compound	system	functional	remark	partial charge of the attacked arsenic from Bader analysis [e]	net Bader charge on the departing Se [e]
amorphous As2Se3	reaction As-Se + HF → As-F + H-Se of one molecule with one As-Se bond, at one 2.4 Å bond picked as typical, with the attacked As bonded to 3 Se, and the leaving Se to 2 As at an angle of 100° to the bond, before the molecule comes	r2SCAN+rVV10	a learned potential made the glass	0.49	-0.32